Task: estimate the optB88-vdW//rev-vdW-DF2 result for O split-off from the MoO2(acac)2 adsorbate, leaving MoO(acac)2* and O*, on Mo(321) precoated with 5.4 Si per square nanometre (1.67 nm² cell, acac: acetylacetonate) (remark: the same calculation in rev-vdW-DF2 missed its lab check on clean surfaces' barriers; the clean surface was searched harder than the layer; it binds differently on the clean surface).
Answer: change in transition-state energy from the clean surface, with both energies relative to the gas 2.38 eV

Q: What does rev-vdW-DF2 give for TiF4* → TiF3* + F* on the Al-terminated Al3Ti(110) surface with 5.7 C2H5/nm² preadsorbed (slab area 1.4 × 10⁻¹⁴ cm² per cell) (remark: this method missed its lab check on clean surfaces' barriers; the barrier may be too high, as the path starts above the reactants' lowest state; the saddle has no imaginary mode on a rigid slab; the layer rearranges into a higher form than its reference, and a lower one may exist)?
A: The change in transition-state energy from the clean surface, with both energies relative to the gas is 1.37 eV.

Q: What does rev-vdW-DF2 give for silicon-assisted abstraction RuOF4* + Si* → RuOF3* + SiF* on Ru(0001) precovered with 11.8 Si per nm² (slab area 1.02 × 10⁻¹⁴ cm² per cell) (remark: this method missed its lab check on clean surfaces' barriers; the layer has a lower arrangement that the search missed; the barrier may be too high, as the path starts above the reactants' lowest state; the surface itself rearranges; the layer rearranges into a higher form than its reference, and a lower one may exist; only an estimate, as no saddle converged)?
A: The change in transition-state energy from the clean surface, with both energies relative to the gas is -0.69 eV.

Q: What does rev-vdW-DF2 give for the elementary step MoO2Cl2* → MoO2Cl* + Cl* on tetragonal MoSi2(112) (Si termination) with N(CH3)2 pre-adsorbed at 4.0 per nm² (slab area 1.24 × 10⁻¹⁴ cm² per cell) (remark: this method missed its lab check on clean surfaces' barriers; the saddle has no imaginary mode on a rigid slab; the surface itself rearranges)?
A: The change in transition-state energy from the clean surface, with both energies relative to the gas is 0.31 eV.

Q: What does rev-vdW-DF2 give for the reaction Ni(dmap)2* → Ni(CH3N(CH3)CH2C(CH3)O)(dmap)* + H* on Ni/Si-terminated NiSi(111) precovered with 2.6 Si per nm² (1.54 nm² cell, dmap: 1-dimethylamino-2-propoxide) (remark: this method missed its lab check on clean surfaces' barriers; the barrier may be too high, as the path starts above the reactants' lowest state; the clean surface was searched harder than the layer; it binds differently on the clean surface)?
A: The change in transition-state energy from the clean surface, with both energies relative to the gas is 2.04 eV.

Q: What does RPBE//rev-vdW-DF2 give for the reaction Rh(C2H4)2(acac)* → Rh(CH3C(O)CHC(CH2)O)(C2H4)2* + H* on Rh(111) precovered with 11.4 Al per nm² (1.57 nm² cell, acac: acetylacetonate) (remark: the layer has a lower arrangement that the search missed; the barrier may be far too high, as the path may not begin at the reactant's lowest pose; the surface itself rearranges; the search may have missed a lower arrangement of the layer; the clean surface's value is doubtful; it binds differently on the clean surface)?
A: The change in transition-state energy from the clean surface, with both energies relative to the gas is -1.49 eV.

Task: estimate the optB88-vdW//rev-vdW-DF2 result for the elementary step Ir(CH2CHCH2)3* → Ir(CH2CHCH2)2* + CH2CHCH2* on Ir(111) in the presence of 3.1 preadsorbed CH2CHCH2 per nm² (slab area 1.61 × 10⁻¹⁴ cm² per cell) (remark: the same calculation in rev-vdW-DF2 missed its lab check on clean surfaces' barriers; the clean surface's value is doubtful; it binds differently on the clean surface).
Answer: change in transition-state energy from the clean surface, with both energies relative to the gas 0.73 eV

Q: What does RPBE//rev-vdW-DF2 give for the reaction HF* → F* + H* on Ru/Si-terminated CsCl-type RuSi(110) precovered with 14.4 F per nm² (slab area 0.97 × 10⁻¹⁴ cm² per cell) (remark: the layer has a lower arrangement that the search missed; the surface itself rearranges; counts from the reactant's rearranged layer; the search may have missed a lower arrangement of the layer; may include a further rebuilding of the surface; the layer is metastable; it binds differently on the clean surface)?
A: The change in transition-state energy from the clean surface, with both energies relative to the gas is 1.10 eV.